Simulation summary

orthorhombic CuCdGaS3 (C2221), pair: Cd Cu
functional: PET-MAD, in a cluster expansion on structures that the potential relaxed and DFT didn't
remark: or higher
complete disordering temperature (MLIP-based cluster expansion): 4000 K

orthorhombic Li2HgGeO4 (Pmn21), pair: Hg Li
functional: PET-MAD, in a cluster expansion on structures that the potential relaxed and DFT didn't
remark: or higher
complete disordering temperature (MLIP-based cluster expansion): 4000 K